DFT results

- zincblende CdTe (space group F-43m), Sn replacing Cd (Sn_Cd), charge 0, atom: Te with 3 Cd at 2.83 Å and 1 Sn at 3.06 Å, 3.1 Å from the defect: DFT (r2SCAN) Te Bader charge q (ground state) -0.62 e, Δq_Bader(Te) relative to the pristine bulk -0.02 e